With PW6B95-D3(BJ)//ωB97X-D3(BJ), we obtain for the entrance-channel complex of the gas-phase MoCl4 + SiH3 → MoCl3 + SiH3Cl abstraction (on the quartet potential energy surface) (remark: not checked against measurements) a ΔH(298 K) relative to separated reactants of -62.5 kJ/mol.
Calculations on the gas-phase reaction Hf(OEt)4 + NH3 → Hf(NH2)(OEt)3 + EtOH with ωB97M(2)//PBE0-D3(BJ) (remark: not checked against measurements) yield a reaction enthalpy ΔH_r at T = 298 K of 74.4 kJ/mol.
With HSE06 on r2SCAN geometries, we obtain for an In atom (bonded to 5 O at 2.05 to 2.33 Å) in amorphous InGaZnO4 of low density (5.24 g/cm³) (defect-free, quenched sample 1) (remark: such values missed their lab check, which had only other elements; a learned potential made the glass) a ¹¹⁵In NMR quadrupolar coupling parameter C_Q of 289 MHz.
With HSE06 (partly with r2SCAN force constants) + T-matrix and Boltzmann transport, we obtain for a substitutional Ce impurity in diamond (C) (electrically neutral) (remark: the same calculation in r2SCAN missed its lab check; from a small supercell, whose images affect the defect strongly) a lattice thermal conductivity at room temperature for a defect concentration of 1 × 10¹⁷ cm⁻³ of 2590 W m⁻¹ K⁻¹, a κ_L at room temperature with 1 × 10¹⁸ defects/cm³ of 2380 W m⁻¹ K⁻¹, a phononic thermal conductivity at room temperature with 1 × 10¹⁹ defects per cubic centimetre of 1500 W m⁻¹ K⁻¹ and a lattice thermal conductivity at room temperature for a defect concentration of 1 × 10²⁰ cm⁻³ of 414 W m⁻¹ K⁻¹.
Calculations on one Ru atom on free-standing monolayer h-BN with a four-atom hole (one N and its three neighbours) whose 6 rim atoms are replaced by O (where it lands, in a periodic sheet of 68 atoms) with HSE06+rVV10 on r2SCAN+rVV10 geometries yield an E_HOMO vs. vacuum level on the side with the atom of -4.62 eV and an absolute LUMO level on the vacuum scale, atom side of -2.42 eV.
Calculations on the gas-phase dissociative ionization e⁻ + AlMe2 → AlMe⁺ + CH3 + 2 e⁻ with ωB97M-V//ωB97X-D3(BJ) (remark: not checked against measurements) yield a reaction threshold energy from thermochemistry at 0 K of 9.50 eV.
Calculations on one CO2 molecule in hydrogenated amorphous silicon carbonitride (a-SiCN:H, 21 at.% H, Si46N32C26H28 cell) (single-cell bottleneck, center-to-nearest-atom distance 1.41 Å in the pristine glass, closest approach 1.91 Å between C and H) with rev-vdW-DF2 on r2SCAN+rVV10 geometries (remark: not checked against measurements; the glass is a bond-switching model; for the intact gas, which may also react with the glass; the gas reacts beyond the saddle) yield an activation energy of permeability (peak of the lowest-barrier path across the glass, gas-phase reference) of 2.38 eV and an energy barrier for diffusion along the easiest path through the glass (highest point minus lowest-energy site) of 1.79 eV.
With PBEsol ΔSCF on r2SCAN+rVV10 geometries, we obtain for an O atom (bonded to H and C, and to Zr of the surface; donating an H bond to O) of intact adsorbed iPrOH on bare, unpassivated (-111) surface of the monoclinic polymorph of ZrO2 (at a coverage of 0.75/nm²) (remark: not checked against measurements) a core-level O 1s binding-energy shift (relative to O bonded to H and C in gaseous iPrOH) of -0.96 eV.
Calculations on GaN:S (P6₃mc) with [S] = 6.1×10²⁰ cm⁻³ (1.39% of N sites) (periodic dopants in the neutral charge state, lattice vectors of the r2SCAN-relaxed undoped host, spin-orbit effects omitted) with TASK on r2SCAN geometries (remark: not checked against measurements) yield a Fermi energy referenced to the CBM (RBA, dopant-free host, same electron density) of 0.943 eV and an electronic density of states at E_F from the undoped band structure, rigidly filled with the same number of conduction electrons of 1.3e+21 per eV per cm³.
With ωB97M-V//r2SCAN+rVV10, we obtain for Mo(CO)6 adsorbed on a full inhibitor layer of HCOOH (bound by HCOOH + NH2* → CHO2* + NH3; 4.3 per nm²) on a-Si3N4 with 4.3 NH2/nm² and 4.3 NH/nm² (surface cell area 1.16 nm²) (remark: not checked against measurements; one patch of a glass that a learned potential made; the slab has a lower form) a non-dissociative adsorption energy (negative if bound) of -0.62 eV.
Calculations on the gas-phase reaction Ni(dmap)2 → NiH(dmap) + CH3N(CH3)CH2C(CH3)O (dmap: 1-dimethylamino-2-propoxide) with optB88-vdW//PBE0-D3(BJ) (remark: not checked against measurements; a ground state's spin is unsure) yield a reaction enthalpy Δ_rH at T = 298 K of 258.3 kJ/mol.
With PBEsol on HSE06 geometries, we obtain for a defect pair of a substitutional B impurity and C at an interstitial site in Si (charge 0, spin 1/2, about C2v symmetry, nucleus: Si with 1 B at 2.04 Å and 3 Si at 2.34 to 2.39 Å, 2.97 Å from the atom with the most spin, mean of 2 alike) (remark: the isotropic part lacks core polarization) a ²⁹Si a_iso of -116 MHz and a ²⁹Si anisotropic hyperfine parameter b (with A∥ = a + 2b) of -6.51 MHz.
Calculations on the gas-phase dissociative ionization e⁻ + ZnMe(NC4H8) → Zn(NC4H8)⁺ + CH3 + 2 e⁻ (ligand: pyrrolidino) with B2GP-PLYP-D3(BJ)//ωB97X-D3(BJ) (remark: not checked against measurements) yield a reaction threshold energy from thermochemistry at 0 K of 10.17 eV.
With HSE06 (partly with r2SCAN force constants) + T-matrix and Boltzmann transport, we obtain for Ge on B's site in BN (F-43m) (charge +1, no free-carrier scattering, 1e20 defects/cm³) (remark: the same calculation in r2SCAN missed its lab check on dopants that give free carriers; the defect's scattering is probably a little low; from a small supercell, whose images affect the defect strongly) a decrease in the lattice contribution to the thermal conductivity at room temperature of 59 % and an additional thermal resistivity at room temperature of 1.6 m K/kW.
With PBEsol on r2SCAN+rVV10 geometries, we obtain for a T-phase (P42/nmc) HfO2 (112) film with 4 layers of metal ions and vacuum on both sides (bare slab, Miller indices for a 3.6 × 3.6 × 5.2 Å cell) (remark: not checked against measurements) a total energy of the corresponding bulk phase relative to the bulk m-phase (P21/c) of 134.8 meV per cation.
Calculations on the splitting of the Si–O linkage of Si(NHSiH3)2(OH)-OSiH3 (a molecular model of silicon oxynitride) by a molecule of HF in aqueous media (1 M etchant, 3 more waters treated explicitly, associative channel, distinct from the lowest-lying path found) with PBE0-D3(BJ)/SMD//B3LYP-D4 (remark: this method missed its lab check) yield a Gibbs free energy barrier at 25 °C (largest rise from the reactants or any preceding minimum) of 57.0 kJ/mol.
Calculations on Al(CH3CH(CH3)O)(C2H5) on the Al-terminated Al3Ti(110) surface with rev-vdW-DF2 yield a Bader charge on the adsorbate (net) of -0.48 e, a work function shift on adsorption at 1 adsorbate per 1.4 nm² of -0.45 eV and a harmonic ν_max of the adsorbate of 3021 cm^-1.
Calculations on AlN(10-10), with one NH2 on each top Al and one H on each top N, after replacing 4.3 NH2 per nm² by Cl (0.93 nm² supercell) with r2SCAN+rVV10 (remark: from a provisional projection) yield an avg. ICOHP (Al–N back bonds, intact), before modification, surface Al binding 1 added Cl of -5.41 eV and a final-state average ICOHP of the unbroken back bonds to N of surface Al atoms having 1 added Cl neighbours of -5.55 eV.
Calculations on the equilibrium C7H5O3⁻(aq) ⇌ C7H4O3²⁻(aq) + H⁺(aq) (ligand, in any protonation state: salicylate) with ωB97M-V/SMD//B3LYP-D4 with 12 explicit outer waters (remark: the method's mean absolute error on like measurements is 1.1 log units) yield an acid dissociation exponent at 25 °C of 11.8 and a standard Gibbs free energy of reaction at 25 °C of 67.4 kJ/mol.
With rev-vdW-DF2, we obtain for the surface dissociation step Ti(NH)F2* + * → TiNF2* + H* on N/Ti-terminated TiN(100) a TS N···H distance (bond cleavage) of 1.37 Å, an absolute value of the transition-state imaginary frequency, frozen slab of 1421 cm^-1, a net Bader charge of the adsorbate at the transition state of -0.47 e and a ZPE correction to the forward barrier of -0.10 eV.
Calculations on the reaction Pt(PF3)4(g) + 2 SiH3Cl(g) → PtSi(s) + 4 PF3(g) + SiCl2(g) + 3 H2(g) with RPBE//rev-vdW-DF2 (remark: this method missed its lab check, putting depositions too far uphill) yield an electronic energy change of the reaction, ΔE of 1.49 eV, a free energy change of the reaction at 200 °C, 1 bar of each gas of -2.28 eV, a free energy change of the reaction at 300 °C, 1 bar of each gas of -2.98 eV and a free energy change of the reaction at 400 °C, 1 bar of each gas of -3.67 eV.
With LAK on r2SCAN geometries, we obtain for an O atom (bonded to 2 In and 1 Ga; 1.80 Å from the defect) at interstitial H (charge +1; as a hydroxyl; nearest metals Zn at 2.5 Å, In at 2.6 Å, Ga at 2.6 Å, In at 2.7 Å and In at 3.0 Å) in amorphous In-Ga-Zn oxide (In:Ga:Zn = 4:1:1) (remark: such values missed their lab check; a learned potential made the glass) a ¹⁷O NMR quadrupolar coupling parameter C_Q of -2.65 MHz.
With rev-vdW-DF2//r2SCAN+rVV10, we obtain for HCl on clean anatase TiO2(001) (molecular adsorbate, areal density 0.78 nm⁻²) (remark: not checked against measurements; the real surface's reconstruction is left out; at best metastable, as a reacted form is lower in r2SCAN+rVV10; a bond of the surface opens) an adsorption energy, defined as E(adsorbate/surface) − E(surface) − E(free adsorbate) of -0.36 eV.
Calculations on a surface O atom (bonded to H and Si; 0.8 Å below the adsorbate-free surface's top heavy atom) beside reacted hexafluoroacetylacetone (enol) (split into C5HF6O2 (on Si) and H (on O)) on dehydrated a-SiO2 (strained, exposed Si sites, 1.4 free OH nm⁻²) (at a coverage of 0.69/nm²) with r2SCAN+rVV10 (remark: one small patch, and a learned potential made the glass; the surface is metastable, as it has a lower form; other products may be lower) yield a r(O-H) of 0.96 Å and a r(O-Si) of 1.61 Å.
Calculations on the magnesium–rhenium neutral-atom pair in isolation (lowest-lying state found, central collision (b = 0), energy in the centre-of-mass frame) with scalar-relativistic ωB97M-V (remark: not checked against measurements) yield a distance of closest approach at 300 eV of 0.770 Å, a distance of closest approach at 1000 eV of 0.543 Å and a distance of closest approach at 3000 eV of 0.3755 Å.
With harmonic transition-state theory on optB88-vdW//rev-vdW-DF2, we obtain for decomposition of adsorbed COOH to adsorbed CO and adsorbed OH on Al/Rh-terminated RhAl(110) (remark: the same calculation in rev-vdW-DF2 missed its lab check on barriers; the saddle is mainly another motion than the bond's breaking) a lg(k_fwd/s⁻¹) at 200 °C of 7.8, a lg(k_fwd/s⁻¹) at 300 °C of 8.8, a lg(k_fwd/s⁻¹) at 400 °C of 9.5 and a log10(k_rev/s⁻¹) at 300 °C, per site at unit coverages of -1.0.
Calculations on Ru(acac)2* → Ru(acac)* + acac* on Ru(0001) (acac: acetylacetonate) with rev-vdW-DF2 (remark: this method missed its lab check) yield an energy barrier for the surface reaction from the adsorbed initial state of 0.77 eV.
Calculations on the surface dissociation step SiHI2* + * → SiHI* + I* on Co/Si-terminated CoSi(100) with RPBE//rev-vdW-DF2 yield an energy barrier for the surface reaction from the adsorbed initial state of 0.09 eV.
With r²SCAN, we obtain for PtTl2 (I4/mcm, tetragonal) (r2SCAN-optimized geometry) an areal ballistic conductance for transport normal to the (001) plane of 0.406 ×10¹⁵ S/m², an areal ballistic conductance for transport normal to the (100) plane of 0.503 ×10¹⁵ S/m², an areal ballistic conductance for transport normal to the (110) plane of 0.478 ×10¹⁵ S/m², an areal ballistic conductance for transport normal to the (101) plane of 0.427 ×10¹⁵ S/m² and an areal ballistic conductance for transport normal to the (111) plane of 0.451 ×10¹⁵ S/m².
With r²SCAN, we obtain for an In atom (bonded to 5 O; 3.81 Å from the defect) at interstitial H (charge -1; as a hydroxyl; nearest metals Zn at 2.5 Å, Zn at 2.6 Å, In at 2.7 Å, In at 2.9 Å and Zn at 2.9 Å) in amorphous In-Ga-Zn oxide (In:Ga:Zn = 2:1:3) (remark: such values missed their lab check, which had only other elements; a learned potential made the glass; it may ionize in a larger cell; metals trap two of the electrons, and in HSE06 such forms are almost never as stable as charge +1) a ¹¹⁵In NMR quadrupolar coupling parameter C_Q of 183 MHz and an asymmetry parameter η of the electric field gradient tensor of 0.62.
Calculations on an O atom (bonded to 2 Ga and 1 Zn at 1.78 to 2.16 Å) in amorphous InGaZnO_x (In/Ga/Zn molar ratio 1/3/6) (melt-quench model no. 2, without defects) with LAK on r2SCAN geometries (remark: such values missed their lab check; a learned potential made the glass; the sign means little, as η is near 1) yield a ¹⁷O NMR quadrupolar coupling parameter C_Q of 4.41 MHz.
With r²SCAN, we obtain for Dy-substituted Pbca Hf0.5Zr0.5O2 (antipolar orthorhombic), Dy/(all cations) = 12.5%, compensating O vacancy site fraction = 3.12% (unstressed, disorder represented by a single Hf14Zr14Dy4O62 quasirandom cell) (remark: not checked against measurements) a smallest pseudocubic lattice constant of 5.078 Å, an intermediate-length cell edge in the pseudocubic setting of 5.142 Å and a long-axis lattice parameter of the pseudocubic cell of 5.273 Å.